First-principles data

| Compound | Symmetry | System | Theory | Remark | Lowest zone-center optical phonon frequency (negative if imaginary) [cm⁻¹] |
|---|---|---|---|---|---|
| CaAu2P | Cm | - | PBEsol | - | 47.12 |
| Ta2PtPd | Cmmm | - | r2SCAN | - | 61.46 |
| Ti2Ag | I4/mmm | uniaxial ε_[100] = +2%, ε_⊥ = 0 | GAM | - | 131.1 |
| RuCuBi2O6 | R3 | - | PBEsol | not the ground state; doubtful: the cell's symmetry or starting geometry may have kept it from a lower structure | 83.14 |